DFT results

Task: estimate the DFT (PBEsol) result for HfTa2Nb2C5 (#8).
Answer: shortest distance between two atoms 2.213 Å

Q: What does PBE0+D3(BJ) give for Er substituting for Ti in TiO2 (Imma) (under +3% of biaxial strain in the (100) plane, 1 in 10) (remark: doubtful)?
A: The calculated widest gap near the Fermi level is 2.747 eV.
When undoped TiO2 (phase not stated) is measured, the band gap is 3.0 eV (298 K).

Task: estimate the DFT (PBE) result for Ge2Sc2Te5 (#8).
Answer: volume 29.5 Å³ per atom

Q: What does DFT (PBEsol) give for the zinc-blende AlN (110) surface (film 4.6 angstroms in thickness)?
A: The ionization energy is 5.22 eV.
Experimentally, AlN (P63mc) has an ionisation energy of 9.5 eV (air-exposed epitaxial film, unchanged after sputter and anneal, synchrotron ARUPS).

Task: estimate the PW91 result for a free-standing 2D crystal of Ta3CrSe8.
Answer: work function 4.77 eV

Task: estimate the DFT (PBE) result for B1 RbBr.
Answer: calculated band gap 4.38 eV
When it is measured, the band gap is 7.4 eV (rocksalt).

Task: estimate the DFT (PBE) result for Sn2Pb6Se5S3 (Pm) (remark: doubtful: it includes the strain energy of another functional's geometry).
Answer: formation energy -0.51 eV per atom

Q: What does DFT (PBEsol) give for the Cr3Fe4 (100) surface (#12) (film 4.1 angstroms in thickness) (remark: doubtful)?
A: The magnetic moment is 1.92 μB per atom.